Computed values

HSE12s run on orthorhombic perovskite YScO3, uniaxial strain ε = -2% along [001] finished: calculated smallest direct gap = 6.833 eV, median energy of the optical transitions = 10.79 eV
r2SCAN+rVV10 run on tetragonal Ba1 Ca1 Fe1 O6 Sr1 [P4/nmm, #129] (remark: doubtful: it includes the strain energy of another functional's geometry) finished: energy relative to the F-43m order = -6.542 meV/atom
r2SCAN meta-GGA run on monoclinic ordered CsPbI0.75Cl2.25 [Pm, #6], under biaxial strain of +2% in the (100) plane finished: calculated smallest direct gap = 3.053 eV
SevenNet-0 (machine-learned potential) run on SnC [P63mc], +0.8% uniaxial strain along [11-20] finished: volume = 16.5 Å³/atom
PET-OMat-S (machine-learned potential) run on tetragonal B1 Fe5 Ge2 [I4/mcm, #140], under biaxial strain of +3% in the (100) plane finished: volume = 11.8 Å³/atom
SevenNet-0 (machine-learned potential) run on tetragonal Ag1 Ir8 [I4/mmm, #139] (remark: doubtful: it relaxed to a cell whose proportions differ from the given one's by over 8%; without LO-TO splitting) finished: highest zone-center phonon = 201 cm-1
mBEEF run on trigonal Au2 Sc1 Si2 Y1 [P3m1, #156], 12 GPa finished: density of states within about 0.2 eV of the Fermi level = 0.425 states/eV per atom
PET-OMat-S (machine-learned potential) run on orthorhombic B2 Fe1 Ta1 [Pnma, #62] finished: elastic Debye temperature = 623.9 K
r2SCAN+rVV10 run on orthorhombic C4 O4 Os1 [Ibam, #72] finished: density = 3.728 g/cm³, mean distance to the nearest neighbour = 1.240 Å, lattice constant a = 6.713 Å, lattice constant b = 13.88 Å, lattice constant c = 5.779 Å, mean distance from the Os site to its 4 nearest neighbours = 1.944 Å
SevenNet-0 (machine-learned potential) run on trigonal Al2 As1 B1 Sb2 [P3m1, #156] finished: volume = 23.6 Å³/atom
r2SCAN meta-GGA run on cubic Ag1 Cu4 Dy1 [F-43m, #216], under biaxial strain of -2% in the (111) plane finished: calculated band gap = 0.00 eV
rVV10 run on tetragonal Ba1 Ge2 Mn2 [I4/mmm, #139], non-spin-polarized finished: calculated band gap = 0.00 eV
r2SCAN meta-GGA run on monoclinic Co1 Ge1 Zr2 [P2_1/m, #11], under biaxial strain of -1% in the (010) plane finished: lattice constant a = 5.369 Å, lattice constant b = 3.793 Å, lattice constant c = 7.410 Å, density = 7.407 g/cm³, mean distance to the nearest neighbour = 2.558 Å, shortest distance from Zr to its first shell of neighbours = 2.627 Å
PET-OMAD-S (machine-learned potential) run on orthorhombic Ga3 In2 Mg3 [Immm, #71] finished: shear modulus (Hill average) = 9.23 GPa, Young's modulus (Hill average) = 25.98 GPa, Poisson's ratio (Hill average) = 0.408, longitudinal speed of sound in a polycrystal = 3.375 km/s, transverse speed of sound in a polycrystal = 1.329 km/s, elastic Debye temperature = 164.3 K
HSE06 hybrid DFT run on orthorhombic Mo2 Ni1 W3 [Amm2, #38], 8 GPa finished: calculated band gap = 0.00 eV
r2SCAN meta-GGA run on Ba2CuAuAs2 [C2/m], +2.25% shear strain between [010] and [100] finished: density of states within about 0.4 eV of the Fermi level = 0.139 states/eV per atom